Compound; Space group; Case; Functional; Remark; Result
Mo2CoS4; C2/m; -; PBE; -; density of states within about 0.2 eV of the Fermi energy 0.485 states/eV per atom
SnPbO2; -; sheet; HSE06; -; computed electronic band gap 3.33 eV
orthorhombic TiSiO4; Cmmm; substitutional Ta on the Ti site, 1 in 4; PBE; -; energy of substitution 0.78 eV
NbW3; Cmmm; -; PBEsol; -; volume per atom 16.1 Å^3/atom
tetragonal Ba2FeTaO6; P4/mmm; -; MS2; not the ground state; net magnetization 0.45 μB/atom
orthorhombic Pt2Ge3; Pnma; (0 0 1) face, 9.3 Å film; optB88-vdW; doubtful: it includes the strain energy of another functional's geometry; γ_surf 1.32 J m⁻²
SnC; Fm-3m; Ga substituting for Sn, 1 in 16; PBE; -; "cell length a 4.769 Å; average bond length at the dopant site (6 nearest neighbors) 2.368 Å; change in average atomic volume -1.308 %"
hexagonal HfSi; P63/mmc; (10-10) face, 6.5 Å film; PBE; -; γ_surf 1.35 J m⁻²
L11 NiCu; -; (11-20) face, 4.9 Å film; RPBE; -; workfunction 3.90 eV
Ti2C; R-3m; (11-20) surface, 6.2 Å film; PBE; -; γ_surf 2.90 J m⁻²
hexagonal LaCl3; P63/m; neutral La vacancy, 24-atom cell, La-rich; PBE; -; defect formation energy 12.64 eV
rhombohedral SnCdTe2; R-3m; (11-20) face, 6.5 Å film; PBEsol; -; "average nearest-neighbor distance 2.908 Å; vertical distance between the film's topmost and bottommost nuclei 4.483 Å; minimum nearest-neighbour distance 2.849 Å"
trigonal SnSTe; P3m1; two-dimensional crystal, 4 layers; PBEsol+D3; -; workfunction 4.96 eV
SiGe; R-3m; neutral Ge vacancy, 64-atom cell; r2SCAN; doubtful; "net spin magnetisation per cell 0.500 μ_B; maximum spin magnetic moment on a single atom 0.116 μ_B"
δ-HfN; -; (0 0 1) face, 11.3 Å film; PBEsol; -; "average nearest-neighbor distance 2.208 Å; vertical distance between the film's topmost and bottommost nuclei 9.159 Å; minimum nearest-neighbour distance 2.144 Å"
hexagonal AuAg3; P63/mmc; (0001) face, 11.8 Å film; LDA; doubtful: it includes the strain energy of another functional's geometry; γ_surf 1.16 J m⁻²